Simulation summary

vapor-phase conversion of RhH(PF<sub>3</sub>)<sub>3</sub> and N<sub>2</sub>O to RhH(O)(PF<sub>3</sub>)<sub>3</sub> and N<sub>2</sub> via oxygen transfer by PBE0-D3(BJ)//ωB97X-D3(BJ) (remark: the same calculation in ωB97M-V missed its lab check on activation energies; a far lower saddle may exist) => activation enthalpy ΔH‡ at 298 K for the singlet pathway from isolated reactants 190.6 kJ/mol
reaction of GeH<sub>3</sub>OH with H<sub>2</sub>O to form GeH<sub>2</sub>(OH)<sub>2</sub> and H<sub>2</sub> in the gas phase by CCSD(T)//ωB97X-D3(BJ) (remark: the same calculation in ωB97M-V missed its lab check on activation energies; its basis overbinds saddles with such heavy atoms, so the barrier is probably too low) => activation enthalpy ΔH‡ at 298 K for the singlet pathway from isolated reactants 167.4 kJ/mol
the gas-phase protolysis Ti(CH3)Cl3 + CH3CH(CH3)OH → Ti(CH3CH(CH3)O)Cl3 + CH4 by CCSD(T)//ωB97X-D3(BJ) (remark: the same calculation in ωB97M-V missed its lab check on activation energies; its basis overbinds saddles with such heavy atoms, so the barrier is probably too low) => activation enthalpy ΔH‡ at 298 K for the singlet pathway from isolated reactants 26.4 kJ/mol
gas-phase oxygen transfer Ir(hfac)(CO) + N2O → IrO(hfac)(CO) + N2, hfac: hexafluoroacetylacetonate by PBE0-D3(BJ)//ωB97X-D3(BJ) (remark: the same calculation in ωB97M-V missed its lab check on activation energies; strong spin-orbit coupling is left out; a far lower saddle may exist) => activation enthalpy ΔH‡ at 298 K for the singlet pathway from isolated reactants 2.5 kJ/mol
vapor-phase conversion of RhCl₃ to Rh((CH₃)₃CNH)Cl₂ by protonolysis with (CH₃)₃CNH₂ (byproduct HCl) by r2SCAN-D4//ωB97X-D3(BJ) (remark: the same calculation in ωB97M-V missed its lab check on activation energies; a ground state's spin is unsure) => activation enthalpy at 298 K relative to the separated reactants on the triplet surface -33.3 kJ/mol
the gas-phase ligand exchange HfH(CH3O)3 + SiH4 → HfH2(CH3O)2 + SiH3OCH3 by r2SCAN-D4//ωB97X-D3(BJ) (remark: not checked against measurements; the saddle lies below the separated products) => activation enthalpy ΔH‡ at 298 K for the singlet pathway from isolated reactants 44.7 kJ/mol
gas-phase silyl group transfer between YCl<sub>3</sub> and Si<sub>2</sub>Cl<sub>6</sub> producing Y(SiCl<sub>3</sub>)Cl<sub>2</sub> and SiCl<sub>4</sub> by PBE0-D3(BJ)//ωB97X-D3(BJ) (remark: not checked against measurements; the saddle lies below the separated products) => activation enthalpy ΔH‡ at 298 K for the singlet pathway from isolated reactants 49.6 kJ/mol
reaction of Si(CH<sub>3</sub>)<sub>2</sub>(NH<sub>2</sub>)<sub>2</sub> with NH<sub>3</sub> to form Si(CH<sub>3</sub>)(NH<sub>2</sub>)<sub>3</sub> and CH<sub>4</sub> in the gas phase by r2SCAN-D4//ωB97X-D3(BJ) (remark: the same calculation in ωB97M-V missed its lab check on activation energies) => activation enthalpy ΔH‡ at 298 K for the singlet pathway from isolated reactants 160.2 kJ/mol
gas-phase abstraction Mo((CH3)3CN)2Cl2 + CH3 → Mo((CH3)3CN)2Cl + CH3Cl by r2SCAN-D4//ωB97X-D3(BJ) (remark: the same calculation in ωB97M-V missed its lab check on activation energies; the saddle lies below the separated products) => ΔH‡(298 K) relative to separated reactants on the doublet surface 72.7 kJ/mol
the gas-phase protolysis VCl4 + N2H4 → V(NH2NH)Cl3 + HCl by PW6B95-D3(BJ)//ωB97X-D3(BJ) (remark: the same calculation in ωB97M-V missed its lab check on activation energies) => ΔH‡(298 K) relative to separated reactants on the doublet surface -19.9 kJ/mol
gas-phase ligand exchange Ru(CH3)Cp(CO)2 + SiH3N(CH3)2 → Ru(N(CH3)2)Cp(CO)2 + SiH3CH3 by PW6B95-D3(BJ)//ωB97X-D3(BJ) (remark: not checked against measurements) => activation enthalpy ΔH‡ at 298 K for the singlet pathway from isolated reactants 237.0 kJ/mol
reaction of TiBr<sub>2</sub>Cl<sub>2</sub> with HCl to form TiBrCl<sub>3</sub> and HBr in the gas phase by PBE0-D3(BJ)//ωB97X-D3(BJ) (remark: the same calculation in ωB97M-V missed its lab check on activation energies) => activation enthalpy ΔH‡ at 298 K for the singlet pathway from isolated reactants 42.3 kJ/mol